Calculated properties

transition-state theory with Eckart tunneling on PW6B95-D3(BJ)//ωB97X-D3(BJ) gives the gas-phase reaction In(CH₃)₂I + HI → In(CH₃)I₂ + CH₄ (remark: the same calculation in ωB97M-V missed its lab check on rates) a log₁₀[k∞(100 °C)/(cm³ molec⁻¹ s⁻¹)] of -17.7, a log₁₀[k∞(200 °C)/(cm³ molec⁻¹ s⁻¹)] of -16.8, a log₁₀[k∞(300 °C)/(cm³ molec⁻¹ s⁻¹)] of -16.2 and a log₁₀[k∞(400 °C)/(cm³ molec⁻¹ s⁻¹)] of -15.7.
transition-state theory with Eckart tunneling on r2SCAN-D4//ωB97X-D3(BJ) gives the gas-phase conversion of SiH₃N(CH₃)₂ to CH₃N(CH₃)SiH₂SiCl₃ via silylation by Si₂Cl₆ with release of SiHCl₃ (remark: not checked against measurements) a log₁₀[k∞(100 °C)/(cm³ molec⁻¹ s⁻¹)] of -42.9, a log₁₀[k∞(200 °C)/(cm³ molec⁻¹ s⁻¹)] of -37.1, a log₁₀[k∞(300 °C)/(cm³ molec⁻¹ s⁻¹)] of -33.3 and a log₁₀[k∞(400 °C)/(cm³ molec⁻¹ s⁻¹)] of -30.6.